First-principles data

When NaCu2UI8 [No. 2] is calculated with r²SCAN+U, the largest sphere-integrated spin magnetic moment is 2.09 μB.